DFT results

gaseous ReI4 (name: rhenium tetraiodide) was studied in B2GP-PLYP-D3(BJ)//ωB97X-D3(BJ) (remark: not checked against measurements), where its vertical ionization energy equals 7.21 eV, its adiabatic ionization energy equals 7.00 eV and its adiabatic electron affinity equals 3.11 eV.
the surface reaction cyclo[CH(SiI₃)CHCHCHCH](ads) → cyclo[CH(SiI₂)CHCHCHCH](ads) + I(ads) on PtSi(011) (Si termination, b < a < c setting) was studied in harmonic transition-state theory on r2SCAN+rVV10//rev-vdW-DF2 (remark: the same calculation in rev-vdW-DF2 missed its lab check on barriers), where its log10 k_fwd (s⁻¹) at 200 °C equals 5.9, its log10 k_fwd (s⁻¹) at 300 °C equals 7.1, its log10 k_fwd (s⁻¹) at 400 °C equals 8.0, its common logarithm of the rate constant of the back reaction in s⁻¹ per site, at 300 °C and unit coverages equals -4.7 and its log10 of the probability of reaction per surface impingement from the gas at 300 °C equals 0.0.